DFT results

Calculations on Rb2As2Cl3F5 (#1) with PBEsol (remark: doubtful) yield an electron effective mass m* of 2.18 m_e.
Calculations on CdInAsS (#160) with LDA yield a cell volume per atom of 25.5 Å³ per atom.